r²SCAN+rVV10 predicts that AsNb2Rb3Se11 (Cc) has a hole mass (along [10−1]) of 2.2 m_e, a hole mass (along b) of 23 m_e and a hole mass (at 23° from [101]) of 26 m_e.
r²SCAN gives Cm2O2Se (P-3m1) a hole mass (in the ab plane) of 0.76 m_e and a hole mass (along c) of 4.0 m_e.
r²SCAN predicts that NaLi2NpO4 (Cm) has a hole mass (along b) of 1.9 m_e and a hole mass (at 3° from c) of 37 m_e.
r²SCAN gives Dion–Jacobson layered perovskite CsLaO7Ta2 a hole mass (in the ab plane) of 2.1 m_e and a hole mass (along c) of 25 m_e.
r²SCAN+rVV10 gives BeCl4CsLi (P21/m) a hole mass (along b) of 0.70 m_e and a hole mass (along a) of 15 m_e.
r²SCAN gives AcO6RhTe (P312) a hole mass (in the ab plane) of 6.8 m_e and a hole mass (along c) of 8.2 m_e.
r²SCAN+U predicts that Ca7Mn5O22SrTi3 (P1) has a hole mass (at 3° from b) of 1.6 m_e, a hole mass (at 9° from [10−1]) of 5.0 m_e and a hole mass (at 8° from [101]) of 11 m_e.
r²SCAN predicts that Ag3Ce2NaS6 (C2/m) has a hole mass (along c) of 1.3 m_e, a hole mass (along b) of 2.3 m_e and a hole mass (normal to the bc plane) of 2.4 m_e.
r²SCAN gives K2O12Se4Zn3 (C2/c) a hole mass (at 8° from a) of 4.6 m_e, a hole mass (along b) of 13 m_e and a hole mass (at 8° from the normal to the ab plane) of 16 m_e.
r²SCAN+rVV10 predicts that Ba2Bi2O2Se3 (C2/m) has a hole mass (at 7° from the normal to the bc plane) of 0.35 m_e, a hole mass (along b) of 0.57 m_e and a hole mass (at 7° from c) of 1.3 m_e.
r²SCAN+rVV10 gives C12H16Br2CuN4O2 (P-1) a hole mass (at 6° from a) of 1.3 m_e and a hole mass (at 7° from the normal to the ac plane) of 8.4 m_e.
r²SCAN+rVV10 gives Br2FIn (C2/m) a hole mass (at 4° from [101]) of 1.2 m_e, a hole mass (along b) of 5.1 m_e and a hole mass (at 5° from [10−1]) of 8.5 m_e.